DFT results

Calculations on the band of the Si-O stretch of O bonded to Hf and Si (one mode per cell) at the reacting site after the step O-H* + HfCp2Me2 → O-Hf(C5H5)2Me* + CH4 on α-cristobalite SiO2(101) with 4.9 single silanols per nm² (1.6 nm² cell) with DFT (PBEsol) (remark: not checked against measurements; the product may have lower forms; rough, from few k-points) yield an integrated IR absorption intensity per cell, summed over both in-plane polarisations of 57 km/mol.